Simulation summary

DD-r2SCAN gives a W_Hf center in m-hafnium(IV) oxide (net spin 1 μB at charge +1 and 2 μB at charge 0) (remark: such values missed their lab check) an E(q = +1, Req of q = 0) − E(q = +1, Req of q = +1) of 1.00 eV, a Huang–Rhys factor S for relaxation in charge state +1 from the geometry of charge state 0 of 19, a ħω_eff, charge state q = +1, along the +1/0 configuration coordinate of 46 meV, an E(q = 0, Req of q = +1) − E(q = 0, Req of q = 0) of 1.04 eV, a Huang–Rhys factor S for relaxation in charge state 0 from the geometry of charge state +1 of 21 and a ħω_eff, charge state q = 0, along the +1/0 configuration coordinate of 44 meV.